r2SCAN run on zinc-blende GaP (F-43m), interstitial O finished: shortest O–P separation, defect charge 0 = 1.60 angstrom, shortest O–Ga separation, defect charge -2 = 2.05 angstrom